Compound, System, Method, Remark, Result
non-crystalline In–Ga–Zn oxide with [In]:[Ga]:[Zn] = 5:1:3, "O atom (of a hydroxyl; neighbours In at 2.20 Å (which has 5 O), In at 2.21 Å (6 O), Zn at 2.38 Å (5 O); H at 0.965 Å; 0.97 Å from the defect) at interstitial H (charge -1; as a hydroxyl; nearest metals Zn at 2.6 Å, Zn at 2.6 Å, In at 2.6 Å, In at 2.6 Å and Ga at 2.7 Å)", LAK on r2SCAN geometries, "such values missed their lab check; a learned potential made the glass; metals trap two of the electrons, and in HSE06 such forms are almost never as stable as charge +1; includes a lasting rearrangement of the glass", ¹⁷O quadrupole coupling C_Q (eQV_zz/h) -6.56 MHz; asymmetry η_Q of the quadrupole coupling tensor 0.19
B diffusion along the coincidence-site-lattice interface between Mo(110) and β-Si3N4(0001), "coincidence-site match of 15:2 surface cells, θ = 19.5°, Si3N4 strain 3.6%, 1.5%", RPBE, the same calculation in r2SCAN missed its lab check; an idealized interface; some host atoms leave their sites in the lowest form, ΔE for moving the solute from its most stable bulk Mo site to the segregation site (negative = downhill) -2.01 eV
bare Ta(110), "ordered monolayer of the sulfonic acid C12H26O3S (R-SO3H → RSO3* + ½ H2, R = dodecyl)", optB88-vdW on rev-vdW-DF2 geometries, this kind of calculation missed its lab check, "grafting density σ with minimum energy per molecule (σ = 3.72, 4.35 or 5.21) 3.72 molecules/nm²"
interstitial Cl in amorphous In2O3, "mean over sites, Fermi level at the conduction band minimum, against ½Cl2", DD-PBE0, a learned potential made the glass; not checked against measurements, defect formation energy E^f[X^q] for q = -1 -0.55 eV